crystal, symmetry, case, functional, computed bandgap [eV]
SnHfCd₂O₆, #146, +1.5% (0001) biaxial strain, hybrid DFT (HSE06), 3.45